With HSE06 + spin-orbit coupling, we obtain for In₀.₆₈₇₅Al₀.₃₁₂₅As₀.₆₈₇₅Sb₀.₃₁₂₅/In₀.₈₁₂₅Al₀.₁₈₇₅As₀.₈₁₂₅Sb₀.₁₈₇₅, strained to InAs (001) an electron barrier from the first layer into the second of -0.234 eV, a hole barrier from the first layer into the second of 0.074 eV, a computed first layer's gap of 0.635 eV and a computed second layer's gap of 0.475 eV.
Calculations on a film of Mg(0001) on TiAl-terminated antiperovskite-type Ti₃AlN(001) with r2SCAN+rVV10 yield a work of separation of 1.87 J/m², a work of adhesion (at most twice the metal's surface energy) of 1.33 J/m², a contact angle of 0 degrees and a spacing of 2.33 Å.
With r2SCAN+rVV10, we obtain for a δ-Ni₂Si(001)/orthorhombic SrCaSi(100) junction (remark: this method failed a lab check: work of separation) a work of separation of 1.95 J/m².
With r2SCAN with HSE06 band edges, we obtain for a-ZrO₂ covered by W₃Lu (remark: a learned potential made the glass; doubtful) a hole barrier of 4.319 eV.
With r2SCAN+rVV10, we obtain for Im-3 IrAs3(100) on Pnma MoO3(100) a work of separation of 0.31 J/m², a shortest distance across of 1.85 Å and an interface dipole of -1.54 eV.
With r2SCAN meta-GGA, we obtain for a-Al₂O₃ covered by IrNi (remark: a learned potential made the glass; this method failed a lab check: effective work function on HfO₂) an effective work function of 4.558 eV.
Calculations on an a-Si₀.₉Ba₀.₁O₁.₉/GaN gate stack with r2SCAN meta-GGA (remark: a learned potential made the glass) yield an insulator density of 2.649 g/cm³ and an insulator's optical permittivity of 2.272.
Calculations on the Si(001)–BaSi interface, with Cl segregated at the interface with r2SCAN meta-GGA yield an interface energy of -0.39 J/m².
Calculations on hexagonal Tm(101̄0) deposited on rock-salt LiH(100) with r2SCAN+rVV10 with HSE06 band edges (remark: this method failed a lab check: a barrier's change between two metals on one substrate; 4f levels left out) yield an electron barrier of 0.97 eV and a hole barrier of 3.00 eV.
Calculations on Pm-3m ZrIr3(111) on I4122 CdAs2(100) with r2SCAN+rVV10 with HSE06 band edges (remark: this method failed a lab check: a barrier's change between two metals on one substrate) yield an electron barrier of 0.18 eV and a hole barrier of 0.73 eV.
Calculations on cubic MgSe₂(100) on a cubic MnO(100) substrate with r2SCAN+rVV10 with HSE06 band edges yield a valence offset (film less substrate) of -0.63 eV and a conduction offset (film less substrate) of -0.97 eV.
Calculations on Mg impurity at the Ga site of the NiAl(001)/GaAs(001) heterointerface (0.78×10¹⁴ cm⁻²) with r2SCAN meta-GGA (remark: the reference site may not be converged; an idealized interface; this method failed its lab check on Si and Ge) yield a segregation energy (from the interior of GaAs) of -0.65 eV.
With HSE06 + spin-orbit coupling, we obtain for In₀.₁₂₅Al₀.₁₂₅Ga₀.₇₅As₀.₃₇₅P₀.₆₂₅/Ge, strained to GaAs (110) a hole barrier from the first layer into the second of -0.866 eV, a computed first layer's gap of 1.810 eV and a computed second layer's gap of 0.711 eV.
With r2SCAN+rVV10 with HSE06 band edges, we obtain for hexagonal Ti(0001) deposited on rock-salt NiO(100) (remark: this method failed a lab check: a barrier's change between two metals on one substrate) an electron barrier of 1.96 eV and a hole barrier of 2.66 eV.
With r2SCAN+rVV10, we obtain for Fm-3m TaC(100) on F-43m AlP(110) (remark: this method failed a lab check: work of separation) a work of separation of 1.02 J/m².
Calculations on the AlN(101̄0)–TiPt₃ interface with r2SCAN meta-GGA yield an interface energy of 2.00 J/m².
Calculations on a film of Ag(111) on delafossite-type CuAlO₂(011̄2) with r2SCAN+rVV10 with HSE06 band edges yield an electron barrier of 1.56 eV.
Calculations on a NiAs-type RhTe(101̄0)/trirutile Bi₂MgO₆(110) junction with r2SCAN+rVV10 (remark: this method failed a lab check: work of separation) yield a work of separation of 1.35 J/m².
Calculations on the 4H-SiC(0001̄)–Gd₅Si₃ interface with r2SCAN meta-GGA yield an interface energy of 1.48 J/m².
With r2SCAN+rVV10, we obtain for a CaCu5-type YCo₅(101̄0)/rhombohedral CaMgC₂O₆(101̄4) junction a shortest distance across of 2.33 Å and an interface dipole of 0.65 eV.
With dielectric-dependent PBE0, we obtain for amorphous Al0.6Ti0.4O1.7 on GaSb (remark: a learned potential made the glass; this method failed its lab check) a computed insulator gap of 5.853 eV.
Calculations on In₀.₄₃₇₅Al₀.₅₆₂₅As₀.₁₈₇₅P₀.₈₁₂₅/AlGaAs (Al fraction 0.3125), strained to GaAs (001) with HSE06 + spin-orbit coupling yield an electron barrier from the first layer into the second of 0.108 eV, a hole barrier from the first layer into the second of -0.497 eV, a computed first layer's gap of 2.107 eV and a computed second layer's gap of 1.718 eV.
With r2SCAN+rVV10, we obtain for a tetragonal BaWO₄(001)/rhombohedral RbLuO₂(0001) junction a work of separation of 0.21 J/m², a shortest distance across of 3.05 Å and an interface dipole of 0.82 eV.
With r2SCAN meta-GGA, we obtain for a-ZrO₂ covered by crystalline Ti₃Ir, interfacial oxygen 7 nm⁻² (remark: a learned potential made the glass; this method failed its lab check) an effective work function of 3.779 eV.
Calculations on a tetragonal CuAl₂(110)/rhombohedral ZnSnF₆(011̄2) junction with r2SCAN+rVV10 yield a shortest distance across of 1.73 Å and an interface dipole of -1.58 eV.
Calculations on a film of Pb(111) on rutile-type SnO₂(110) with r2SCAN+rVV10 with HSE06 band edges yield an electron barrier of -0.49 eV.
Calculations on P63/m AcBr3(10-10) on Cmce P(010) with r2SCAN+rVV10 with HSE06 band edges yield a valence offset (film less substrate) of -2.99 eV and a conduction offset (film less substrate) of 1.54 eV.
With r2SCAN+rVV10, we obtain for a fluorite CaF₂(111)/fcc Cu(111) junction (remark: this method missed its lab check) a static permittivity of the film along the normal of 6.91.
Calculations on the AlSb(001)–Y₂Au interface with r2SCAN with HSE06 band edges (remark: this method failed its lab check) yield an electron barrier of 0.27 eV and a hole barrier of 1.30 eV.
With r2SCAN+rVV10, we obtain for a hexagonal Nb₂GaC(0001)/tetragonal AlInP₂(112) [zincblende (110)] junction a shortest distance across of 2.47 Å and an interface dipole of 0.52 eV.
Calculations on P4/nmm HfSiS(001) on I4/mmm HfH2(101) with r2SCAN+rVV10 yield a work of separation of 1.03 J/m², a shortest distance across of 2.39 Å and a contact potential of 0.95 eV.
Calculations on Sc3Si5 on Si(001), with segregated Er with r2SCAN with HSE06 band edges (remark: this method failed its lab check; 4f levels left out) yield an electron barrier of 0.04 eV and a hole barrier of 1.08 eV.